Calculated properties

tetragonal (P42/nmc) ZrO2 with La on 12.5% of the cation sites and compensating vacancies on 3.12% of the O sites, clamped to the polar phase's (111) plane at +2% biaxial strain, in its own lowest orientation, one quasi-random Zr28La4O62 cell; DFT-r2SCAN (remark: the same calculation in r2SCAN+rVV10 missed its lab check; the tetragonal cell is distorted, and is tetragonal only on average); energy relative to the monoclinic film: -47.5 meV per formula unit
amorphous In-Ga-Zn oxide (In:Ga:Zn = 2:1:3), O atom (bonded to 2 Ga and 1 Zn; 3.76 Å from the defect) at an O vacancy (charge 0; the missing O was bonded to 2 In and 2 Zn; nearest metals In at 1.6 Å, Zn at 1.8 Å, In at 2.3 Å, Zn at 2.5 Å and Zn at 3.4 Å); DFT-r2SCAN (remark: such values missed their lab check; a learned potential made the glass); ¹⁷O quadrupolar coupling constant C_Q: -3.94 MHz; electric field gradient asymmetry parameter: 0.56
H-free a-SiO_xC_y with 9 at.% C (cell composition Si42C10O64), reaction Si-C + CH3OH → Si-OCH3 + H-C of one molecule with one Si-C bond, lowest value found among bonds of this type; rev-vdW-DF2 on r2SCAN+rVV10 geometries (remark: barely checked against measurements; the glass is a bond-switching model; probably about 0.2 eV too low, to judge by coupled cluster on molecules); relative TS energy ΔE_TS (w.r.t. the gas-phase reactant and guest-free glass): 0.30 eV
oxygen-deficient ferroelectric o-phase Hf0.5Zr0.5O2 (Pca2_1), uncompensated, O-site vacancy fraction 1.56%, ε = +2% (biaxial), (001) film, Hf16Zr16O63 SQS supercell, uniform P reversal, spacer and polar layers trading places; r2SCAN+rVV10 (remark: not checked against measurements; the path passes a structure below both polar states); activation barrier for ferroelectric switching: 27.8 meV per formula unit
bare Mo(110), one impact of a neutral 75 eV Ar atom, incident along the normal, aimed at a point 0.1 Å from the highest Mo atom, on a line that passes 0.10 Å from Mo at the top and 1.47 Å from Mo 2.1 Å below the top, slab at 0 K, at the moment of the greatest force on the projectile; DFT-r2SCAN (remark: not checked against measurements; one trajectory, not a mean); potential energy U, with U = 0 for the slab at rest and the projectile infinitely far away: 54.20 eV
the product complex of the gas-phase silylation Hf(N(CH3)2)4 + Si2H6 → Hf(N(CH3)2)3(SiH3) + SiH3N(CH3)2, singlet; r2SCAN-D4//ωB97X-D3(BJ) (remark: not checked against measurements); enthalpy relative to the separated reactants at 298 K: 4.9 kJ mol⁻¹
reaction Ni(CH3CH(CH3)NCHCHNC(CH3)CH3)(iPr-dad)* → Ni(iPr-dad)* + CH3CH(CH3)NCHCHNC(CH3)CH3* on Ni(111), iPr-dad: 1,4-diisopropyl-1,4-diazabutadiene; harmonic transition-state theory on r2SCAN+rVV10//rev-vdW-DF2 (remark: the same calculation in rev-vdW-DF2 missed its lab check on barriers; its magnetic state may differ from rev-vdW-DF2's; close to its periodic image, so may depend on the cell's size; the saddle has no imaginary mode on a rigid slab); base-10 logarithm of the forward reaction rate constant in s⁻¹ at 200 °C: -0.6; base-10 logarithm of the forward reaction rate constant in s⁻¹ at 300 °C: 1.8; base-10 logarithm of the forward reaction rate constant in s⁻¹ at 400 °C: 3.5
hexagonal La2O3 (P-3m1), F on O's site next to Zr on La's site, charge +1, spin 1/2, on the O site with 6 La at a mean 2.73 Å, about C1 symmetry, nucleus: La with 7 O at 2.37 to 2.97 Å, 3.57 Å from the atom with the most spin; DFT-HSE06; Voronoi atomic spin population ρ: 0.067 electrons; spin-up minus spin-down p occupation in the atom's PAW sphere: 0.003 electrons; d contribution to the site's PAW-sphere spin magnetisation: 0.028 electrons; f-projected spin magnetization within the atom's PAW sphere: 0.008 electrons
GaAs (111)B (clean, 2x2 reconstruction), reaction HCl(g) → Cl* + H* (dissociative adsorption) at two atoms of one trimer (bare As and bare As), surface cell area 1.66 nm²; rev-vdW-DF2//r2SCAN+rVV10 (remark: not checked against measurements); E_ads before reaction (negative = bound): -0.31 eV; reaction energy ΔE, separated reactants → product: 0.94 eV; reaction energy for the lowest-energy site found, from separated reactants to product: 0.94 eV
germanium dangling bond with two Si back-bonds and one Ge back-bond near the SiO2/Si0.5Ge0.5(001) interface, Si0.5Ge0.5 relaxed, 0.9 Å into the Si0.5Ge0.5 from interface 1, total charge -1, reaction: Ge-H + H in a bond of the channel → bare Ge + H2; DFT-r2SCAN (remark: one path at one site in one model; the bonds that change differ from those named; the same calculation in HSE06 missed its lab check); energy of the initial state relative to the neutral dangling bond alone, H2 in the gas and an electron at the conduction edge of Si0.5Ge0.5: -0.12 eV; energy of the transition state relative to the neutral dangling bond alone, H2 in the gas and an electron at the conduction edge of Si0.5Ge0.5: 0.29 eV; energy of the final state relative to the neutral dangling bond alone, H2 in the gas and an electron at the conduction edge of Si0.5Ge0.5: 0.03 eV
4H-SiC (P63mc), Mo on Si's site, 4H polytype, charge -1, spin 3/2, on the quasi-cubic site of Si, about Cs symmetry, nucleus: Si with 4 C at 1.85 to 1.91 Å, 3.06 Å from the atom with the most spin, mean of 3 alike; DFT-HSE06 (remark: the isotropic part lacks core polarization); smallest-magnitude principal value of the ²⁹Si hyperfine tensor: -15.9 MHz; ²⁹Si principal hyperfine coupling constant (intermediate in magnitude): -16.2 MHz; ²⁹Si A-tensor eigenvalue of greatest magnitude: -18.8 MHz
the reaction Rh(EtCp)(cod)* → Rh(EtCp)* + cod* on Rh(211) precovered with 1.1 (EtCp) per nm², 1.78 nm² cell, cod: 1,5-cyclooctadiene; harmonic transition-state theory on r2SCAN+rVV10//rev-vdW-DF2 (remark: the same calculation in rev-vdW-DF2 missed its lab check on clean surfaces' barriers; DFT didn't follow the whole path; the slab's lower magnetic state isn't used; may be too fast, as any rise to the separated fragments isn't counted); log10(s_r) at 300 °C, with s_r the reactive sticking coefficient without blocking by the layer: 0.0